Simulation summary

[r2SCAN+rVV10] CuSbAsTe (R-3m): Vzz(Cu) = 1.48 ×10²¹ V/m², EFG asymmetry parameter η at the Cu site = 0.00, unsigned quadrupole coupling constant (QCC) of Cu = 7.86 MHz, highest Cu NQR frequency = 3.93 MHz, Vzz(Sb) = -12.8 ×10²¹ V/m², EFG asymmetry parameter η at the Sb site = 0.00
[r²SCAN] LaNbNi₂Sn₂ (Pmn2₁): Vzz(La) = -4.55 ×10²¹ V/m², EFG asymmetry parameter η at the La site = 0.05, unsigned quadrupole coupling constant (QCC) of La = 22.7 MHz, highest La NQR frequency = 4.86 MHz, Vzz(Nb) = 3.79 ×10²¹ V/m², EFG asymmetry parameter η at the Nb site = 0.30
[r²SCAN] LaMgAl₄ (P6/mmm): Vzz(La) = -3.75 ×10²¹ V/m², EFG asymmetry parameter η at the La site = 0.00, unsigned quadrupole coupling constant (QCC) of La = 18.7 MHz, highest La NQR frequency = 4.01 MHz, Vzz(Mg) = -0.50 ×10²¹ V/m², EFG asymmetry parameter η at the Mg site = 0.00
[r²SCAN] Y₂MgIr₄Sn₃ (P4̄m2): Vzz(Y) = 3.86 ×10²¹ V/m², EFG asymmetry parameter η at the Y site = 0.04, Vzz(Mg) = -0.61 ×10²¹ V/m², EFG asymmetry parameter η at the Mg site = 0.00, unsigned quadrupole coupling constant (QCC) of Mg = 2.93 MHz, highest Mg NQR frequency = 0.878 MHz
[r2SCAN+rVV10] TlAuThTe₃ (Cmcm): Vzz(Tl) = -3.57 ×10²¹ V/m², EFG asymmetry parameter η at the Tl site = 0.14, Vzz(Th) = 9.06 ×10²¹ V/m², EFG asymmetry parameter η at the Th site = 0.72, unsigned quadrupole coupling constant (QCC) of Th = 682 MHz, highest Th NQR frequency = 189 MHz
[r²SCAN] HfTiInC (P3̄m1): Vzz(Hf) = 13.4 ×10²¹ V/m², EFG asymmetry parameter η at the Hf site = 0.00, unsigned quadrupole coupling constant (QCC) of Hf = 1092 MHz, highest Hf NQR frequency = 234 MHz, Vzz(Ti) = 2.23 ×10²¹ V/m², EFG asymmetry parameter η at the Ti site = 0.00
[r²SCAN] Sr₂BiCmO₆ (P2₁/c): Vzz(Sr) = -5.35 ×10²¹ V/m², EFG asymmetry parameter η at the Sr site = 0.19, unsigned quadrupole coupling constant (QCC) of Sr = 39.5 MHz, highest Sr NQR frequency = 6.56 MHz, Vzz(Bi) = 3.95 ×10²¹ V/m², EFG asymmetry parameter η at the Bi site = 0.76
[r²SCAN] NbRh2Zn (Pmmn): Vzz(Nb) = 1.50 ×10²¹ V/m², EFG asymmetry parameter η at the Nb site = 0.88, unsigned quadrupole coupling constant (QCC) of Nb = 11.6 MHz, highest Nb NQR frequency = 1.80 MHz, Vzz(Rh) = 2.70 ×10²¹ V/m², EFG asymmetry parameter η at the Rh site = 0.80
[r2SCAN+rVV10] K₂CuSbCl₆ (P1): Vzz(Cu) = 2.17 ×10²¹ V/m², EFG asymmetry parameter η at the Cu site = 0.81, unsigned quadrupole coupling constant (QCC) of Cu = 11.5 MHz, highest Cu NQR frequency = 6.37 MHz, Vzz(Sb) = -5.95 ×10²¹ V/m², EFG asymmetry parameter η at the Sb site = 0.48
[r2SCAN+rVV10] CsHo2Ag3Te5 (Cmcm): Vzz(Cs) = 4.14 ×10²¹ V/m², EFG asymmetry parameter η at the Cs site = 0.26, unsigned quadrupole coupling constant (QCC) of Cs = 0.343 MHz, highest Cs NQR frequency = 0.073 MHz
[r2SCAN+rVV10] AsP (P3m1): Vzz(As) = -12.3 ×10²¹ V/m², EFG asymmetry parameter η at the As site = 0.00, unsigned quadrupole coupling constant (QCC) of As = 92.7 MHz, highest As NQR frequency = 46.3 MHz, Vzz(P) = -5.60 ×10²¹ V/m², EFG asymmetry parameter η at the P site = 0.00
[r²SCAN] NdRu₂Ge₂ (I4/mmm): Vzz(Ru) = 4.28 ×10²¹ V/m², EFG asymmetry parameter η at the Ru site = 0.00, unsigned quadrupole coupling constant (QCC) of Ru = 47.6 MHz, highest Ru NQR frequency = 14.3 MHz, Vzz(Ge) = 8.03 ×10²¹ V/m², EFG asymmetry parameter η at the Ge site = 0.00
[r²SCAN] SrAg₂In₂ (C2/m): Vzz(In) = 4.61 ×10²¹ V/m², EFG asymmetry parameter η at the In site = 0.19, unsigned quadrupole coupling constant (QCC) of In = 86.1 MHz, highest In NQR frequency = 14.3 MHz
[r²SCAN] ScZrMnNi₃ (R3m): Vzz(Ni) = -1.38 ×10²¹ V/m², EFG asymmetry parameter η at the Ni site = 0.76, unsigned quadrupole coupling constant (QCC) of Ni = 5.40 MHz, highest Ni NQR frequency = 2.95 MHz
[r²SCAN] Ca3Ce2TiAs6 (C2/m): Vzz(Ti) = -0.176 ×10²¹ V/m², EFG asymmetry parameter η at the Ti site = 0.61, unsigned quadrupole coupling constant (QCC) of Ti = 1.05 MHz, highest Ti NQR frequency = 0.216 MHz
[r2SCAN+rVV10] ordered FrI₀.₅Cl₀.₅ (R3̄m): Vzz(Cl) = -0.45 ×10²¹ V/m², EFG asymmetry parameter η at the Cl site = 0.00, unsigned quadrupole coupling constant (QCC) of Cl = 0.889 MHz, highest Cl NQR frequency = 0.445 MHz
[r²SCAN] Sc₁₂ZnAl₃ (P4/mmm): Vzz(Zn) = 0.27 ×10²¹ V/m², EFG asymmetry parameter η at the Zn site = 0.00, unsigned quadrupole coupling constant (QCC) of Zn = 0.794 MHz, highest Zn NQR frequency = 0.238 MHz
[r²SCAN] CaCuZnSn₂ (I4̄m2): Vzz(Ca) = 0.62 ×10²¹ V/m², EFG asymmetry parameter η at the Ca site = 0.00, unsigned quadrupole coupling constant (QCC) of Ca = 0.616 MHz, highest Ca NQR frequency = 0.132 MHz, Vzz(Cu) = -1.30 ×10²¹ V/m², EFG asymmetry parameter η at the Cu site = 0.00
[r²SCAN] Y₄AgInO (Cmcm): Vzz(Ag) = 20.1 ×10²¹ V/m², EFG asymmetry parameter η at the Ag site = 0.05, Vzz(In) = 1.86 ×10²¹ V/m², EFG asymmetry parameter η at the In site = 0.71, unsigned quadrupole coupling constant (QCC) of In = 34.7 MHz, highest In NQR frequency = 5.54 MHz
[r²SCAN] ZrNbAg₂Ge₄ (P4mm): Vzz(Zr) = 3.04 ×10²¹ V/m², EFG asymmetry parameter η at the Zr site = 0.00, unsigned quadrupole coupling constant (QCC) of Zr = 12.9 MHz, highest Zr NQR frequency = 3.88 MHz, Vzz(Nb) = -2.51 ×10²¹ V/m², EFG asymmetry parameter η at the Nb site = 0.00
[r2SCAN+rVV10] copper antimony disulphide (C2/c): Vzz(Sb) = -23.3 ×10²¹ V/m², EFG asymmetry parameter η at the Sb site = 0.14, unsigned quadrupole coupling constant (QCC) of Sb = 306 MHz, highest Sb NQR frequency = 91.3 MHz
[r2SCAN+rVV10] MgHF3 (P21/m): Vzz(Mg) = 1.10 ×10²¹ V/m², EFG asymmetry parameter η at the Mg site = 0.43, unsigned quadrupole coupling constant (QCC) of Mg = 5.29 MHz, highest Mg NQR frequency = 1.53 MHz, Vzz(H) = 1.79 ×10²¹ V/m², EFG asymmetry parameter η at the H site = 0.03
[r²SCAN] Pd₈Ga₂Sn (Immm): Vzz(Ga) = 2.37 ×10²¹ V/m², EFG asymmetry parameter η at the Ga site = 0.58, unsigned quadrupole coupling constant (QCC) of Ga = 9.79 MHz, highest Ga NQR frequency = 5.17 MHz, Vzz(Sn) = -3.94 ×10²¹ V/m², EFG asymmetry parameter η at the Sn site = 0.04
[r2SCAN+U+rVV10] K₂VCl₄F₂ (C2/m): Vzz(F) = 3.95 ×10²¹ V/m², EFG asymmetry parameter η at the F site = 0.00
[r2SCAN+rVV10] Sr(NH₃)₂Cl₂ (C2/m): Vzz(Sr) = -6.30 ×10²¹ V/m², EFG asymmetry parameter η at the Sr site = 0.61, unsigned quadrupole coupling constant (QCC) of Sr = 46.5 MHz, highest Sr NQR frequency = 7.51 MHz, Vzz(N) = -7.17 ×10²¹ V/m², EFG asymmetry parameter η at the N site = 0.04
[r²SCAN] Zr2CoNi (P-1): Vzz(Co) = 3.92 ×10²¹ V/m², EFG asymmetry parameter η at the Co site = 0.07, unsigned quadrupole coupling constant (QCC) of Co = 39.8 MHz, highest Co NQR frequency = 8.52 MHz, Vzz(Ni) = 3.28 ×10²¹ V/m², EFG asymmetry parameter η at the Ni site = 0.62
[r2SCAN+rVV10] Ag₂NpI₈ (C2/m): Vzz(Ag) = 11.0 ×10²¹ V/m², EFG asymmetry parameter η at the Ag site = 0.14
[r²SCAN] hexagonal perovskite NaBa₃Ru₂O₉: Vzz(Na) = 0.00 ×10²¹ V/m², Vzz(Ru) = -5.36 ×10²¹ V/m², EFG asymmetry parameter η at the Ru site = 0.00, unsigned quadrupole coupling constant (QCC) of Ru = 59.7 MHz, highest Ru NQR frequency = 17.9 MHz
[r2SCAN+rVV10] RbNaInI₃ (P2₁/m): Vzz(Rb) = 1.61 ×10²¹ V/m², EFG asymmetry parameter η at the Rb site = 0.44, unsigned quadrupole coupling constant (QCC) of Rb = 5.21 MHz, highest Rb NQR frequency = 2.69 MHz, Vzz(Na) = -0.31 ×10²¹ V/m², EFG asymmetry parameter η at the Na site = 0.49
[r2SCAN+rVV10] NaSrI₂Br (P2₁/m): Vzz(Na) = 0.137 ×10²¹ V/m², EFG asymmetry parameter η at the Na site = 0.22, unsigned quadrupole coupling constant (QCC) of Na = 0.345 MHz, highest Na NQR frequency = 0.174 MHz, Vzz(Sr) = 2.17 ×10²¹ V/m², EFG asymmetry parameter η at the Sr site = 0.43
[r2SCAN+U] Cs₃VF₆ (P2₁/c): Vzz(V) = 8.54 ×10²¹ V/m², EFG asymmetry parameter η at the V site = 0.06, unsigned quadrupole coupling constant (QCC) of V = 10.7 MHz, highest V NQR frequency = 2.30 MHz
[r²SCAN] Ba₃IrIn (P2₁/c): Vzz(In) = -11.5 ×10²¹ V/m², EFG asymmetry parameter η at the In site = 0.66, unsigned quadrupole coupling constant (QCC) of In = 215 MHz, highest In NQR frequency = 34.6 MHz